Simulation summary

crystal & space group & system & method & remark & result \\
\hline
anatase TiO$_{2}$ (110) (bulk I41/amd, free-standing slab, 13 cation layers) & - & without adsorbed species & r²SCAN+rVV10 & not checked against measurements & effective coordination number (ECoN) of cation layer 1, counted from the surface (average of the two surfaces) 4.0; effective coordination number (ECoN) of cation layer 2, counted from the surface (average of the two surfaces) 5.45; effective coordination number (ECoN) of cation layer 3, counted from the surface (average of the two surfaces) 5.9; effective coordination number (ECoN) of cation layer 4, counted from the surface (average of the two surfaces) 5.9; effective coordination number (ECoN) of cation layer 5, counted from the surface (average of the two surfaces) 5.9; effective coordination number (ECoN) of cation layer 6, counted from the surface (average of the two surfaces) 6.0 \\
single adatom of Ru on W(110) with one quarter of its top-layer sites taken by Pt & - & - & r²SCAN+rVV10 & the added element's arrangement is assumed & d$_{min}$(adatom–W) at the lowest-energy adsorption site 2.38 angstrom; vertical distance above the outermost atom of the clean surface, at the minimum-energy site 1.79 angstrom; Bader charge at the most stable site -0.53 e; magnitude of the adatom's Hirshfeld magnetic moment (spin only) at the lowest-energy site 0.00 Bohr magnetons \\
CO$_{2}$* on O-precovered Rh(111), 9.9 O nm⁻² & - & slab area 1.01 × 10⁻¹⁴ cm² per cell & optB88-vdW//rev-vdW-DF2 & the same calculation in rev-vdW-DF2 missed its lab check on clean surfaces; the search may have missed a lower arrangement of the layer & surface binding energy of the adsorbate, E$_{b}$ (negative if bound) -0.29 eV; coverage-induced change in adsorption energy from the clean surface (positive if weaker) -0.06 eV \\
zincblende GaAs & F$\bar{4}$3m & antisite As on the Ga sublattice complexed with an interstitial H atom (As$_{\mathrm{Ga}}$–H$_{\mathrm{i}}$), global-minimum configuration found for each charge state & r²SCAN & - & Ω$_{rel}$ for q = +1 with E$_{F}$ at the valence-band maximum 12.8 Å3; relaxation volume for q = +1, E$_{F}$ at the CBM 30.5 Å3; strain derivative of the defect formation energy, dE_f/dε, for biaxial tension in the (001) plane, q = +1, E$_{F}$ at the VBM -66 meV/%; strain sensitivity of the defect formation energy under [110] uniaxial tensile stress, signed minimum over orientations (q = +1, Fermi level at VBM) -58 meV/%; max. dE_f/dε over orientations (uniaxial stress ∥ [110], tensile ε > 0, q = +1, E$_{F}$ = E$_{VBM}$) -7 meV/% \\
pair of neutral Re and Hg atoms in vacuum & - & minimum-energy electronic state among those found & scalar-relativistic r²SCAN & - & energy gap between the two lowest electronic configurations found at 1 Å 0.82 eV; energy gap between the two lowest electronic configurations found at 1.3 Å 0.71 eV; energy gap between the two lowest electronic configurations found at 1.4 Å 0.34 eV; energy gap between the two lowest electronic configurations found at 1.5 Å 0.26 eV; energy gap between the two lowest electronic configurations found at 1.6 Å 0.11 eV; energy gap between the two lowest electronic configurations found at 1.8 Å 0.05 eV \\
amorphous InGaZnO4 of low density (5.24 g/cm³) & - & O atom (bonded to 2 In, 1 Ga and 1 Zn; 3.26 Å from the defect) at an O vacancy (charge 0; the missing O was bonded to 1 In, 1 Ga and 1 Zn; nearest metals Ga at 1.5 Å, In at 1.9 Å, Zn at 3.0 Å, Zn at 3.4 Å and Zn at 3.7 Å) & r²SCAN & not checked against measurements; a learned potential made the glass; with the core hole its sign may differ & O 1s XPS binding energy shift (initial-state approximation) referenced to the mean of all O sites in the defect-free film 0.08 eV; initial-state chemical shift of the O 1s XPS binding energy from the same atom's defect-free value -0.13 eV \\
pair of neutral Ta and Tl atoms in vacuum & - & lowest electronic state found, relative to the separated-atom limit & scalar-relativistic CCSD(T) & not checked against measurements & pair potential V(r) at r = 0.9 Å 537.3 eV; pair potential V(r) at r = 1 Å 333.1 eV; pair potential V(r) at r = 1.1 Å 212.2 eV \\
the gas-phase dissociative electron attachment e⁻ + Ta(SH)5 → Ta(SH)4 + SH⁻ & - & - & ωB97M-V//ωB97X-D3(BJ) & not checked against measurements & thermochemical threshold at 0 K 0.16 eV \\
Cu at the Σ3 (111)[1-10] symmetric tilt grain boundary in fcc Al & - & one solute atom per 0.83 nm² & GGA-PBEsol & only its sign in r2SCAN was checked against measurements & Rice-Wang strengthening energy per solute atom (positive = strengthening, negative = embrittling), solute left at its as-cleaved site 0.11 eV \\
Mo occupying a single Si vacancy 3.1 Å below the δ-Ni$_{2}$Si(100) surface with Ni termination & - & b < a < c setting & rev-vdW-DF2 & this method missed its lab check on pure metals; reference state: metastable, as a structure with a displaced host atom lies lower & impurity segregation energy, E(this site) − E(same site type 3.5 Å deep) 0.11 eV \\
MoP & P-6m2 & free-standing 0.8 nm thick (0001) film, 5 atomic layers, both faces Mo-terminated, with 5.5 Cl atoms/nm² adsorbed in an ordered layer on the top face, 300 K, current along [1-100] & PBEsol + non-self-consistent spin-orbit coupling on rescaled r²SCAN geometries & not checked against measurements; the adsorbed atoms are so close that they probably repel and overlap & ballistic Landauer conductance per unit width at μ − E$_{F}$ = -0.2 eV 8.60 G₀/nm; ballistic Landauer conductance per unit width at μ − E$_{F}$ = -0.1 eV 8.10 G₀/nm; ballistic Landauer conductance per unit width at μ − E$_{F}$ = +0.1 eV 6.46 G₀/nm; ballistic Landauer conductance per unit width at μ − E$_{F}$ = +0.2 eV 6.68 G₀/nm \\
the first transition state in the aqueous cleavage of the Sc-O bond of Sc(OH)F(H2O)-OSc(OH)2(H2O) (a cluster model of Sc2O3) by HF2⁻ & - & 3 further explicit waters, etchant at 1 mol/L, a path on which the metal first binds the new group; at this point: Sc-F forms & ωB97M-V/SMD//B3LYP-D4 & - & Wiberg bond index of the Sc–O bond to the leaving group 0.47; intrinsic atomic orbital partial charge on the central scandium atom 1.42 e; IAO partial charge of the leaving oxygen atom -0.85 e; Wiberg index of the developing Sc···F bond 0.07 \\
benzaldehyde adsorbed on Ru(0001), with a quarter layer of O in hcp hollows (2×2) & - & molecular adsorption, coverage 0.99 nm⁻² & vdW-DF2 & not checked against measurements; a bond of the surface opens & adsorption energy, negative when adsorption is favourable 0.59 eV \\
Cl on O's site in amorphous In-Ga-Zn oxide (In:Ga:Zn = 4:2:3) & - & at an O site originally bonded to In at 2.05 Å, In at 2.10 Å, In at 2.11 Å, Fermi level at the conduction band minimum, against ½Cl2 and ½O2 & r²SCAN & a learned potential made the glass; not checked against measurements; one site in one model & ΔE$_{f}$ (charge +1) 1.44 eV \\
antipolar orthorhombic (Pbca) ZrO$_{2}$ doped with 6.25 cat.% Sc, charge-compensated by oxygen vacancies on 1.56% of the O sites & - & in-plane lattice fixed to the polar phase's (111) plane at +2% biaxial strain, most stable orientation of this phase, one Zr$_{30}$Sc$_{2}$O$_{63}$ special quasirandom structure & HSE06 on r²SCAN+rVV10 geometries & not checked against measurements & theoretical band gap (counting any defect levels) 5.09 eV \\
H$_{3}$O⁺-promoted hydrolysis of the Si–N bond of the Si3N4 model cluster Si(NHSiH$_{3}$)(NH$_{2}$)$_{2}$-NH$_{2}$ in water & - & 3 additional explicit water molecules, 1 M etchant, associative mechanism & ωB97M-V/SMD//B3LYP-D4 & this method missed its lab check; ωB97M-V's Si-N barriers are far below those from measured etch rates & Δ‡G at 25 °C (greatest increase from the reactants or any preceding local minimum) 25.0 kJ/mol; base-10 logarithm of the per-bond Eyring rate in s⁻¹ at 25 °C and an etchant concentration of 1 mol L⁻¹ 8.4 \\
AuAl$_{2}$ & Fm$\bar{3}$m & (111)-oriented surface, fluorite structure, 17.3 Å thick slab, relaxed (1×1) surface cell, cleaved between atomic planes 1.73 Å apart, Al-terminated on both sides & r²SCAN & - & workfunction 4.53 eV \\
AlEt3 adsorbed on bare Ti(0001) & - & molecular adsorption, coverage 0.84 nm⁻² & vdW-DF2 & the same calculation in r2SCAN+rVV10 missed its lab check; counts from the monomer, though the vapour can be largely dimers; at best metastable, as a reacted form is lower in r2SCAN+rVV10 & adsorption energy, negative when adsorption is favourable -1.40 eV \\
TS1 (aqueous Ti–O cleavage by HF$_{2}$⁻, Ti(OH)$_{3}$-OTi(OH)$_{3}$ cluster model of TiO$_{2}$) & - & 3 further explicit waters, etchant at 1 mol/L, a path on which the metal first binds the new group; at this point: Ti-F forms and H transfer & B3LYP-D4/C-PCM & - & d(Ti–O) for the bond to the leaving group 1.823 angstrom; magnitude of the imaginary frequency ν‡ 66 cm^-1; Ti···F distance for the bond being formed 2.776 angstrom; angle between the forming bond and the leaving-group bond 77 ° \\
w-AlN:B with B at 4.17% of cation sites & - & (0001) film, +3% biaxial strain, one Al$_{46}$B$_{2}$N$_{48}$ SQS & DFT-LDA & the same calculation in HSE06 missed its lab check & theoretical band gap (counting any defect levels) 3.84 eV \\
reaction Co(EtCp)* → Co* + (EtCp)* on Al/Co-terminated CoAl(110) & - & - & harmonic transition-state theory on r²SCAN+rVV10//rev-vdW-DF2 & the same calculation in rev-vdW-DF2 missed its lab check on barriers; the energy of spin polarization is rev-vdW-DF2's; may be too high, as its change with spin is borrowed; DFT didn't follow the whole path; the slab's lower magnetic state isn't used & 200 °C forward rate constant, log10(k/s⁻¹) -3.8; 300 °C forward rate constant, log10(k/s⁻¹) -1.0; 400 °C forward rate constant, log10(k/s⁻¹) 1.0 \\
trigonal Te & - & interstitial Ta atom (Ta$_{\mathrm{i}}$) & HSE & - & d$_{NN}$(Ta–Te) at q = +3 2.63 angstrom; d$_{NN}$(Ta–Te) at q = +2 2.63 angstrom; d$_{NN}$(Ta–Te) at q = 0 2.64 angstrom; d$_{NN}$(Ta–Te) at q = -1 2.63 angstrom \\
bare Cu(111) & - & reaction CH3S* → CH3* + S* at a full inhibitor layer of methanethiol (bound by MeSH → CH3S* + ½ H2; 6.1 per nm²), 1.48 nm² cell & r²SCAN+rVV10 & this method missed its lab check on layers' densities and losses; other bonds change too; the products may lie far above their lowest places & reaction energy with products adsorbed 0.41 eV \\
amorphous Si3N4 with 4.3 NH2 and 4.3 NH per nm² & - & reaction N-H* + SiMe3Cl → N-SiMe3* + HCl (SiMe3Cl = chlorotrimethylsilane), 1.16 nm² cell, gas at 10 Pa & transition-state theory on r²SCAN+rVV10 & this method missed its lab check on sticking probabilities; its edge-sharing tetrahedra may be unusually reactive; one patch of a glass that a learned potential made; the adsorbed by-product has given its proton to another atom; the slab has a lower form & log10 of the rate constant of the reverse reaction in s⁻¹ at 250 °C 1.8 \\